According to evGW0@r2SCAN, TiRuIrAl (space group F-43m) has a theoretical bandgap of 0.63 eV. According to r2SCAN meta-GGA, RhAu (space group P4/mmm) has a theoretical bandgap of 0.00 eV. At the r2SCAN+D3(BJ)-ATM level, orthorhombic WIr3O8 (space group Immm, #71) shows a theoretical bandgap of 0.00 eV. According to r2SCAN meta-GGA, monoclinic Cd2Si2PSbAs2 (space group C2, #5) (under uniaxial strain of -1% in the [010] direction) has a theoretical bandgap of 0.98 eV. According to r2SCAN0, hexagonal GaKGe (space group P6_3/mmc, #194) has a theoretical bandgap of 1.52 eV. At the r2SCAN+D3(BJ)+SOC level, VPtS2Se2 (space group P3m1) shows a theoretical bandgap of 0.00 eV. According to HSE06 hybrid DFT, Sb3AlNAs3 (space group Cm) (on the lattice of In3AlNAs3) has a theoretical bandgap of 0.00 eV. According to DD-RSH-CAM, tetragonal PbCa3S4 (space group P4/mmm, #123) (at 4 GPa) has a theoretical bandgap of 1.66 eV. According to evGW0@PBEsol, orthorhombic InCaCl3 (space group Cmcm, #63) has a theoretical bandgap of 5.28 eV. According to HSE06 hybrid DFT, TiMg (space group P4/nmm) has a theoretical bandgap of 0.00 eV. According to HSE06 hybrid DFT, ZnCrF6 (space group R-3) has a theoretical bandgap of 3.16 eV. At the HSE06 hybrid DFT level, tetragonal B2NAs (space group I-42d, #122) shows a theoretical bandgap of 2.99 eV. According to HSE06 hybrid DFT, In7Sn3 (space group C2/m) has a theoretical bandgap of 0.00 eV. According to r2SCAN+D3(BJ)-ATM, orthorhombic Al3InAs4 (space group Pmm2, #25) (with the lattice vectors of InAl3P4) has a theoretical bandgap of 1.49 eV. According to HSE06 hybrid DFT, orthorhombic Tl2K2SeS3 (space group Fmm2, #42) has a theoretical bandgap of 2.20 eV. According to HSE06 hybrid DFT, LaCuO2 (space group P63/mmc) has a theoretical bandgap of 3.89 eV.